| Formula | Space group | System | Functional | Surface formation energy [J/m^2] |
|---|---|---|---|---|
| spinel CdIn2Se4 | Fd-3m | (100) surface | r2SCAN+rVV10 | 0.54 |
| orthorhombic Cu2MoO4(001) slab | Fddd, No. 70 | - | r²SCAN | 0.21 |
| tetragonal Ba4In2Te2Se5(100) slab | P4/mbm, No. 127 | - | r2SCAN+rVV10 | 0.53 |
| tetragonal Nb5S4(110) slab | I4/m, No. 87 | - | r2SCAN+rVV10 | 1.14 |
| tetragonal YZrPd6(111) slab | P4/mmm, No. 123 | - | r²SCAN | 1.86 |
| orthorhombic CsLaZnTe3(041) slab | Cmcm, No. 63 | - | r2SCAN+rVV10 | 0.37 |
| tetragonal Ca2TiO4(211) slab | I4/mmm, No. 139 | - | r²SCAN | 1.09 |
| orthorhombic ThTcGe2(100) slab | Pnma, No. 62 | - | r2SCAN+rVV10 | 1.71 |